{"formula": "SnTaTi2", "sg": "P4/mmm", "xc": "r2SCAN meta-GGA", "lattice parameter a [Å]": 3.423, "c lattice constant [Å]": 6.188}
{"formula": "monoclinic wolframite NbScO4", "case": "Ni on the Sc site, 1 out of 4", "xc": "TASK", "total spin magnetic moment of the cell [Bohr magnetons]": 3.01, "maximum atom-resolved spin moment [Bohr magnetons]": 2.004}
{"formula": "CuO2Br", "case": "(11-20)-cut slab, ≈9-Å-thick layer with the outermost Cu substituted by Ag, indices in the ordered crystal's lattice basis", "xc": "DFT (PBEsol)", "calculated energy gap [eV]": 0.00}
{"formula": "CoPt2Ni3", "sg": "P-3m1", "case": "(10-10) surface, 9.1 Å film", "xc": "r2SCAN meta-GGA", "net magnetization [μB per atom]": 0.86}
{"formula": "ZrGeO4", "sg": "I41/a", "xc": "DFT-LDA", "calculated widest DOS gap near the Fermi level E_F [eV]": 3.821, "calculated energy gap between occupied and unoccupied states [eV]": 3.821}
{"formula": "Pd5YSi", "sg": "P4/mmm", "xc": "r2SCAN+rVV10", "mean density of states in a window of roughly ±0.4 eV centred on E_F [states/eV per atom]": 0.161}
{"formula": "Zn2MgSSe2", "sg": "Imm2", "case": "Cl on the Se site (next to 4 Zn), 1 out of 10", "xc": "r2SCAN meta-GGA", "substitutional energy [eV]": 1.55}
{"formula": "AuLiS2", "sg": "C2/m", "xc": "MS0", "average volume per atom [Å^3/atom]": 19.3}